DFT results

DFT-r2SCAN gives Al4PAs2Sb (No. 160) (pressure: 6 GPa) a lowest optical phonon at the zone centre (negative if imaginary) of 47.61 cm⁻¹, a mean lattice thermal conductivity at 300 K of 31.79 W/(m K), a lattice thermal conductivity across the c axis at 300 K of 38.56 W/(m K) and a mean lattice thermal conductivity at 300 K with a single isotope of each element of 32.07 W/(m K).
MACE-MPA-0 (machine-learned potential) predicts that KSc2NbO6 (No. 12) has a lowest optical phonon at the zone centre (negative if imaginary) of -107.1 cm⁻¹.
MACE-MPA-0 (machine-learned potential) predicts that InBiOTe (No. 67) (pressure: 1.5 GPa) has a lowest optical phonon at the zone centre (negative if imaginary) of -68.39 cm⁻¹.
PET-OMat-S (machine-learned potential) predicts that Fe3CoNi2 (No. 47) has a lowest optical phonon at the zone centre (negative if imaginary) of 80.04 cm⁻¹.
MACE-MPA-0 (machine-learned potential) gives MoPt3 (No. 194) a lowest optical phonon at the zone centre (negative if imaginary) of 54.76 cm⁻¹.
PET-MAD-S 1.6 (machine-learned potential) gives ZrAl3-type Pd3In (under biaxial strain of +1% in the (100) plane) a lowest optical phonon at the zone centre (negative if imaginary) of 86.04 cm⁻¹.
DFT-PBEsol predicts that Be3ZnSe4 (No. 38) has a lowest optical phonon at the zone centre (negative if imaginary) of 70.52 cm⁻¹.
DFT-PBEsol predicts that hexagonal close-packed Li (remark: doubtful) has a lowest optical phonon at the zone centre (negative if imaginary) of 95.63 cm⁻¹.
DFT-r2SCAN predicts that Ba2CaLaSb2 (No. 115) has a lowest optical phonon at the zone centre (negative if imaginary) of -44.02 cm⁻¹.
HSE06+D3(BJ) predicts that 3R-TaS2 (No. 160) (under biaxial strain of -2% in the (0001) plane) has a lowest optical phonon at the zone centre (negative if imaginary) of 255.7 cm⁻¹.
DFT-r2SCAN predicts that MgSO4 (No. 82) ([001] axis strained uniaxially by -0.5%) has a lowest optical phonon at the zone centre (negative if imaginary) of 88.93 cm⁻¹.
DFT (LDA) predicts that Sn2As2Te5 (No. 164) (ε_biax = +2% in the (0001) plane, all other strains zero) has a lowest optical phonon at the zone centre (negative if imaginary) of -33.16 cm⁻¹.
SevenNet-l3i5 (machine-learned potential) predicts that Ta2Si (I4/mcm) has a lowest optical phonon at the zone centre (negative if imaginary) of 80.84 cm⁻¹.
DFT-r2SCAN gives SrPd2In (P63/mmc) (+1% uniaxial strain along [11-20]) a lowest optical phonon at the zone centre (negative if imaginary) of 36.41 cm⁻¹.
r2SCAN+D3(BJ) predicts that Hf2SnS4Se2 (No. 164) (sheared by +1.8% between the [0001] and [1-100] axes) has a lowest optical phonon at the zone centre (negative if imaginary) of 15.47 cm⁻¹.
DFT-PBEsol predicts that Si3CGe2 (No. 119) (-3.6% strain along [110], no Poisson relaxation) has a lowest optical phonon at the zone centre (negative if imaginary) of 73.03 cm⁻¹.